Calculated properties

crystal	space group	case	method	result
BaGeS2	P21/c	electrons	HSE06 with spin–orbit coupling	highest power factor over relaxation time (300 K) 15 ×10¹⁰ W/(m K² s); highest power factor over relaxation time (600 K) 35 ×10¹⁰ W/(m K² s); highest power factor over relaxation time (900 K) 51 ×10¹⁰ W/(m K² s)
TiN(001) on WSi2(001) (molybdenum disilicide structure)	-	-	r²SCAN+rVV10	contact angle 73 degrees